RPBE//rev-vdW-DF2 gives SiF3CH3* on Si-terminated ZrSi2(021) (c < a < b) (remark: the same calculation in rev-vdW-DF2 missed its lab check) an E_ads (negative if bound) of 0.11 eV and a reaction energy of formation from gaseous CH4, SiH4, HF and H2 of -3.27 eV.
HSE06 gives the Ge_Ga defect in ordered Ga0.25Al0.75P [P-43m] (ordered phase of the alloy) a nearest-neighbor Ge-P distance (charge state 0) of 2.40 angstrom and an off-center displacement of Ge (charge state 0) of 0.00 angstrom.
r2SCAN gives an O atom (neighbours Ga at 1.82 Å (which has 4 O), Ga at 1.89 Å (4 O), In at 2.18 Å (6 O); 3.84 Å from the defect) at an O vacancy holding one H (charge +1; as H on metal; the missing O was bonded to 1 In and 2 Ga; nearest metals Ga at 1.6 Å, In at 2.2 Å, Ga at 2.8 Å, In at 3.4 Å and Ga at 3.6 Å) in amorphous In-Ga oxide (In:Ga = 1:1) (remark: such values missed their lab check; a learned potential made the glass; includes a lasting rearrangement of the glass) a ¹⁷O C_Q of 3.71 MHz and an EFG tensor asymmetry of 0.58.
HSE06 predicts that interstitial H near the interface of ZrO2/SiO2 on Si(001) (1.6 Å into the amorphous ZrO2 from interface 3, the second interface of SiO2 with ZrO2, bonded to 1 O at charge +1, bonded to 2 Zr at charge -1) (remark: one site in one model; the glass itself may hold the carrier; its depth differs with its charge; this method missed its lab check) has a defect level (+1/-1) above EV of silicon of 0.69 eV, a CTL (+1/-1) depth below the Si CBM of 0.44 eV, a +1/-1 CTL referenced to the VBM of amorphous ZrO2 of 3.96 eV, a conduction band minimum of amorphous ZrO2 minus the (+1/-1) charge transition level of 1.10 eV, a +1/-1 CTL referenced to the VBM of amorphous SiO2 of 4.54 eV and a conduction band minimum of amorphous SiO2 minus the (+1/-1) charge transition level of 2.93 eV.
r2SCAN-D4//ωB97X-D3(BJ) predicts that the gas-phase ligand exchange SiHCl3 + GeH4 → SiH2Cl2 + GeH3Cl (remark: not checked against measurements) has a ΔH_rxn at 298 K of 31.2 kJ mol⁻¹.
r2SCAN+rVV10 on r2SCAN geometries gives an additional silver atom in the amorphous Ta2O5 matrix (net charge +1, Fermi energy at midgap, cell average over ground-state sites) (remark: not checked against measurements; a learned potential made the glass; the glass settled further in some cells) a heat of solution relative to bulk Ag of 0.08 eV and a solution energy (atomic Ag reference) of -3.09 eV.
binary-encounter-Bethe (BEB) theory on G0W0 levels//ωB97X-D3(BJ) predicts that gaseous MoSCl3 (name: trichlorosulfidomolybdenum) (remark: not checked against measurements) has a total EI cross section (70 eV) of 18.7 Å², a total EI cross section (100 eV) of 17.8 Å², a total EI cross section (200 eV) of 13.8 Å², a total EI cross section (500 eV) of 7.89 Å² and a total EI cross section (1000 eV) of 4.73 Å².
LDA predicts that Zn/Sb co-substituted anatase TiO2 with 1 Zn and 2 Sb on the Ti sublattice per 16 f.u. (lowest-energy configuration found, zero stress, space group C2, axes of the ideal anatase cell with a ≤ b) (remark: not checked against measurements) has a cell length a of 3.767 angstrom, a lattice constant b of 3.767 angstrom, a cell parameter along the c axis of 9.594 angstrom and a formula-unit volume of 34.04 Å^3.
r2SCAN+rVV10 on r2SCAN geometries gives one impact of a neutral 25 eV O atom on bare (111) face of Cu (0° incidence along the surface normal, b = 0.71 Å and b = 1.90 Å for two top-layer Cu atoms, Ts = 0 K, when the projectile feels the largest force) (remark: not checked against measurements; one trajectory, not a mean) a P.E. w.r.t. the resting slab and a non-interacting projectile of 10.19 eV.
HSE06 gives an O vacancy (charge +1; the missing O was bonded to 1 In, 1 Ga and 2 Zn; nearest metals Zn at 1.9 Å, Zn at 1.9 Å, Ga at 2.0 Å, In at 2.4 Å and In at 3.3 Å) in a-InGaZnO (In:Ga:Zn = 2:3:1) (remark: not checked against measurements; a learned potential made the glass; the structure isn't a minimum in HSE06) an Eq − ½(E_(q−1) + E_(q+1)) (> 0: charge state q never stable) of 0.95 eV.
r2SCAN+rVV10 predicts that the etch step (*Ge)GeHCl2 + HF(g) + H2O(g) → *GeH + GeHCl2F(g) + H2O(g) (HF breaking the last Ge-Ge back bond, with H2O as the proton's relay) on hydrogen-terminated germanium (111) with one Ge-H bond per top-layer atom (1.25 nm² surface cell) has a length of the newly formed Ge–H bond in the product of 1.54 angstrom.
ωB97M-V/SMD//B3LYP-D4 with 12 explicit outer waters gives the aqueous [Fe(C2H3N3)2(H2O)4]²⁺ ion (octahedral, quintet, ligand bound by 2 ring N, protonated at ring N ×2; ligand, in any protonation state: 1,2,4-triazole) a total charge on the outer waters from IAO population analysis of 0.32 e.
r2SCAN predicts that indium diffusing by the vacancy mechanism in ditantalum nitride [P-31m] (at a Ta lattice site with a paired Ta vacancy, rich limits bounded by the pure elements or by spontaneously forming vacancies, no competing compounds included) (remark: this method missed its lab check; diffusion in real samples may be far faster) has an Ea for diffusion, equilibrium cv, Ta-rich of 6.08 eV and an Ea for diffusion, equilibrium cv, N-rich of 4.54 eV.
ωB97M-V//ωB97X-D3(BJ) gives the gas-phase dissociative ionization e⁻ + MoO2(NH2)(iPr-amd) → MoO2(iPr-amd) + NH2⁺ + 2 e⁻ (iPr-amd: N,N'-diisopropylacetamidinato) (remark: not checked against measurements) a thermochemical threshold at 0 K of 13.78 eV.
HSE06-D3(BJ)//r2SCAN+rVV10 gives the etch reaction CuCl2(s) + H2O(g) → CuCl(OH)(g) + HCl(g) of bulk CuCl2 [C2/m] (remark: only r2SCAN+rVV10 has a lab check's verdict) an overall ΔE per removed atom of 2.93 eV.
PBEsol on r2SCAN geometries gives an isolated Ir atom dissolved in bond-switching-generated amorphous SiO2 of standard density (q = 0, ensemble mean over amorphous models, lowest-energy site in each) (remark: not checked against measurements; the glass is a bond-switching model) a heat of solution relative to bulk Ir of 5.09 eV and a solution energy (atomic Ir reference) of -3.28 eV.